MgTiO3 (C2/m), +1% biaxial strain in the (001) plane by DFT (PBE) => hole conductivity effective mass (directional harmonic mean) 2.824 m₀, elastic strain energy 0.935 meV per atom, avg. in-plane stress (+ = tension) 1.586 GPa
MgPbO$_{3}$ (No. 161) by DFT (PBEsol) (remark: doubtful) => hole conductivity effective mass (directional harmonic mean) 1.861 m₀
Li$_{2}$Mg$_{2}$NP (No. 160) by DFT (PBE) => hole conductivity effective mass (directional harmonic mean) 0.381 m₀
NaLiI$_{6}$O$_{16}$ (No. 81) by r2SCAN meta-GGA (remark: doubtful) => hole conductivity effective mass (directional harmonic mean) 2.933 m₀
LaHfNO2 (Pmma), on the lattice of LaTiNO2 by RPBE => hole conductivity effective mass (directional harmonic mean) 0.543 m₀
SrCaHf$_{2}$O$_{6}$ (No. 44) by r2SCAN meta-GGA (remark: doubtful) => hole conductivity effective mass (directional harmonic mean) 2.124 m₀
CsLiTa$_{2}$O$_{6}$ (No. 160) by DFT (PBE) => hole conductivity effective mass (directional harmonic mean) 1.682 m₀
ZnLu$_{2}$O$_{4}$ (No. 139) by SCAN => hole conductivity effective mass (directional harmonic mean) 0.709 m₀
Ca2Mg2OF6 (Pmmn), -2% biaxial strain in the (001) plane by DFT (PBEsol) (remark: doubtful) => hole conductivity effective mass (directional harmonic mean) 8.236 m₀
Ga$_{2}$BP$_{3}$ (No. 44), -1.5% isotropic strain within the (001) plane by PBEsol+D3(BJ) => hole conductivity effective mass (directional harmonic mean) 0.246 m₀
CsRbGe$_{2}$Br$_{6}$ (No. 123) by vdW-DF-cx => hole conductivity effective mass (directional harmonic mean) 0.068 m₀
Lu$_{2}$S$_{3}$ (No. 167) by rSCAN => hole conductivity effective mass (directional harmonic mean) 0.540 m₀